Calculated properties

We ran MACE-MPA-0 (machine-learned potential) on a neutral Sc-on-Ge antisite defect (Sc$_\text{Ge}$) in Sc$_{2}$GeTe [R$\bar{3}$m] (28-atom supercell, referenced to the pure elements) and found that its formation enthalpy is 3.63 eV.
When a neutral Ga-on-In antisite defect (Ga$_\text{In}$) (site 5 of 5) in In$_{5}$GaP$_{3}$As$_{3}$ [Pm] (24-atom supercell, referenced to the pure elements) is calculated with PBEsol, the formation enthalpy is -0.09 eV.
We ran PBEsol on a neutral Rh vacancy (site 4 of 4) in Ru2Rh9Pt [P4/mmm] (48-atom cell, from the pure elements) and found that its formation enthalpy is 2.06 eV.
When a neutral Pd vacancy in K2PdF3Cl [Amm2] (28-atom cell, from the pure elements) is calculated with r2SCAN, the formation enthalpy is 3.60 eV.
We ran r2SCAN on a neutral Se vacancy (V$_\text{Se}$) (site 2 of 5) in Ta$_{2}$Sn$_{3}$Se$_{10}$ [P$\bar{1}$] (30-atom supercell, referenced to the pure elements) (remark: doubtful: it includes the strain energy of another functional's geometry) and found that its formation enthalpy is 1.93 eV.
When a neutral Ni-on-Y antisite defect (Ni$_\text{Y}$) in Y$_{3}$IrNi$_{2}$Al$_{3}$ [P31m] (27-atom supercell, referenced to the pure elements) is calculated with PET-OMat-S (machine-learned potential), the formation enthalpy is 2.13 eV.
When a neutral O vacancy (V$_\text{O}$) (2-fold site) in CsPO$_{3}$ (cesium metaphosphate) [Pnma] (40-atom supercell, referenced to the pure elements) is calculated with MACE-MPA-0 (machine-learned potential), the formation enthalpy is 4.19 eV.
When a neutral Nb vacancy (6-fold site) in LiBa5Nb4O15 [R-3m] (25-atom cell, from the pure elements) is calculated with r2SCAN+rVV10, the formation enthalpy is 15.59 eV.
We ran PET-OMAD-S (machine-learned potential) on a neutral As vacancy (V$_\text{As}$) (site 3 of 3) in Ba$_{2}$MgCu$_{3}$As$_{4}$ [P$\bar{4}$m2] (30-atom supercell, referenced to the pure elements) and found that its formation enthalpy is 2.81 eV.
We ran PBEsol on a neutral Te-on-Hg antisite defect (Te$_\text{Hg}$) (next to 1 Se and 3 Te) in Cd$_{4}$Hg$_{2}$SeTe$_{5}$ [P3m1] (36-atom supercell, referenced to the pure elements) and found that its formation enthalpy is 1.57 eV.
We ran optPBE-vdW on a neutral N vacancy (V$_\text{N}$) in Ti$_{3}$AlCN MAX phase [P$\bar{3}$m1] (48-atom supercell, referenced to the pure elements) (remark: doubtful: it includes the strain energy of another functional's geometry) and found that its formation enthalpy is 3.83 eV.
When a neutral Ti vacancy (V$_\text{Ti}$) in Ti$_{2}$NbCN$_{2}$ [I4/mmm] (30-atom supercell, referenced to the pure elements) is calculated with r2SCAN+rVV10, the formation enthalpy is 3.49 eV.
When a neutral Zn vacancy in LaZnSi [P63/mmc] (24-atom cell, from the pure elements) is calculated with r2SCAN, the formation enthalpy is 1.68 eV.
We ran MACE-MPA-0 (machine-learned potential) on a neutral S vacancy (V$_\text{S}$) (site 1 of 2) in TiP$_{2}$S$_{6}$ [R3] (36-atom supercell, referenced to the pure elements) (remark: doubtful: it includes the strain energy of another functional's geometry) and found that its formation enthalpy is 0.99 eV.
When a neutral Te vacancy (V$_\text{Te}$) in Ag$_{2}$HgSnS$_{3}$Te [Cm] (32-atom supercell, referenced to the pure elements) is calculated with LDA (remark: doubtful: it includes the strain energy of another functional's geometry), the formation enthalpy is 1.14 eV.
When a neutral Cd-on-Pb antisite defect (Cd$_\text{Pb}$) (next to 5 S and 1 Te) in Pb$_{2}$Cd$_{2}$S$_{3}$Te [P1] (32-atom supercell, referenced to the pure elements) is calculated with SevenNet-0 (machine-learned potential), the formation enthalpy is 0.31 eV.